Calculated properties

| compound | space group | case | theory | result |
|---|---|---|---|---|
| tetragonal Pt2AgGa2 | #127 | - | DFT (r2SCAN) | calculated band gap with spin-orbit coupling 0.00 eV |
| tetragonal Sc2IrPt3Si4 | #115 | - | DFT (r2SCAN) | energy of formation -1.05 eV per atom |
| orthorhombic WNiB | #62 | - | DFT (r2SCAN) | volume 10.2 Å³ per atom |
| monoclinic Sr4NiRh2C5 | #12 | - | DFT (r2SCAN) | mean interband ε2 from 800 to 2500 nm 14 |
| Ti2WSi2 | P4/mbm | - | DFT (r2SCAN) | unscreened plasma energy of free electrons 2.88 eV; least unscreened plasma energy over polarisations 2.83 eV; lowest plasmon 20.34 eV; sunlight absorbed by an opaque piece 44 %; daylight through a 10 nm film 24 %; width of hyperbolic range 0.00 eV |
| triclinic C20H13ClO2S | #2 | - | r2SCAN + SOC | valence spin splitting 0.00 meV; valence spin splitting coefficient α 0.00 eV Å; conduction spin splitting 0.00 meV; conduction spin splitting coefficient α 0.00 eV Å |
| monoclinic C8H20ClLiO8 | #15 | - | r2SCAN+rVV10 shifted to the HSE06 gap | onset of direct absorption at 1 per μm 7.63 eV; calculated onset above band gap 0.06 eV; onset of direct absorption at 10 per μm 8.55 eV; direct absorption at 589 nm 0.00 per μm; efficiency of an ideal solar cell 0.5 μm thick by direct absorption 0.0 % |
| rhombohedral Cs6OBr4 | #167 | - | r2SCAN+rVV10 | electron density of states mass 0.39 m_e; effective density of conduction states at 300 K 6.1e+18 per cm³; distance to the next conduction band 0.89 eV; hole density of states mass 24 m_e; effective density of valence states at 300 K 2.9e+21 per cm³; distance to the next valence band 0.00 eV |
| orthorhombic KAmBr3 | #63 | - | r2SCAN+rVV10 | energy above hull 35 meV/atom; cohesive energy 3.62 eV/atom; density 5.15 g/cm³; formation energy with spin-orbit coupling -1.977 eV/atom |
| monoclinic Zr2CoIrAs2 | #6 | - | DFT (r2SCAN) | nearest neighbours (Co–As) 2.48 Å; nearest neighbours (Zr–Co) 2.50 Å; nearest neighbours (Ir–As) 2.60 Å |
| rhombohedral Y2PtSe | #166 | - | DFT (r2SCAN) | states at the Fermi level 0.71 per eV per atom |
| monoclinic C2H8NO2P | #14 | - | r2SCAN+rVV10 | electrons per atom (filled shells, C 2p) 3.4; band centre from the valence band top (filled shells, C 2p) -4.25 eV; electrons per atom (filled shells, H 1s) 0.6; band centre from the valence band top (filled shells, H 1s) -5.61 eV; electrons per atom (filled shells, P 3p) 1.5; band centre from the valence band top (filled shells, P 3p) -4.62 eV |
| Ni4Sn3Sb9 | Cm | 119Sn Mössbauer spectrum | DFT (r2SCAN) | mean isomer shift against CaSnO3 or SnO2 2.26 mm/s |
| orthorhombic AgPdSbO4 | #74 | - | r2SCAN shifted to the HSE06 gap | refractive index at 589 nm (along a) 2.42; refractive index at 589 nm (along b) 2.40; refractive index at 589 nm (along c) 2.36 |
| tetragonal YMgAu2 | #123 | - | DFT (r2SCAN) | volume 20.4 Å³ per atom |
| orthorhombic TiPd3In2 | #65 | - | DFT (r2SCAN) | reflectance (450 nm) 52 %; reflectance (550 nm) 53 %; reflectance (633 nm) 52 %; reflectance (650 nm) 53 % |
| monoclinic La3Pt2Al4 | #12 | - | DFT (r2SCAN) | states at the Fermi level per eV per atom of its element (La 5d) 1.00; states at the Fermi level per eV per atom of its element (La 4f) 0.092; states at the Fermi level per eV per atom of its element (Pt 5d) 0.22; states at the Fermi level per eV per atom of its element (Al 3p) 0.59 |
| Ca3ZrNb2N6 | C2/m | - | DFT (r2SCAN) | elastic constant (C44) 134 GPa; elastic constant (C55) 133 GPa; elastic constant (C66) 153 GPa; elastic constant (C15) -13.9 GPa; elastic constant (C25) 13.0 GPa; elastic constant (C35) 0.3 GPa |
| Y2MgCoO6 | P21/c | - | r2SCAN+U | field gradient Vzz (Co) 14.5 ×10²¹ V/m²; field gradient's asymmetry (Co) 0.23; quadrupole coupling size (Co) 147 MHz; highest NQR line (Co) 31.4 MHz |
| wurtzite MgTe | P63mc | - | r2SCAN+rVV10 | elastic constant (C11) 56.7 GPa; elastic constant (C12) 32.0 GPa; elastic constant (C13) 26.6 GPa; elastic constant (C33) 62.5 GPa; elastic constant (C44) 11.0 GPa |
| monoclinic LiTlOs2O8 | #12 | - | DFT (r2SCAN) | electrons per atom (filled shells, Tl 6s) 1.9; band centre from the Fermi level (filled shells, Tl 6s) -4.26 eV; electrons per atom (filled shells, Tl 6p) 0.4; band centre from the Fermi level (filled shells, Tl 6p) -5.66 eV; electrons per atom (filled shells, Os 5d) 4.8; band centre from the Fermi level (filled shells, Os 5d) -7.38 eV |
| C3H5N9O4 | P21/m | - | hybrid DFT (HSE06) | calculated least direct gap 2.60 eV; calculated band gap with spin-orbit coupling 2.58 eV |
| triclinic C24H32CoN10O10 | #2 | - | r2SCAN+rVV10 | site moments (Co) 2.60 μB |
| VRh2Ir8 | C2/m | - | DFT (r2SCAN) | interband ε2 (0.5 eV) 231; interband ε2 (0.75 eV) 134; interband ε2 (1 eV) 87; interband ε2 (1.25 eV) 66; interband ε2 (1.5 eV) 54; interband ε2 (2 eV) 39 |